tetragonal Mg3Zn2Te5 (I-4m2), uniaxial [001] strain of +1.5%
functional: mBEEF
σ (uniaxial, tension positive): 0.542 GPa

Au3Cu (Pm-3m), -4.5% uniaxial strain along [111]
functional: hybrid DFT (HSE06)
σ (uniaxial, tension positive): -5.554 GPa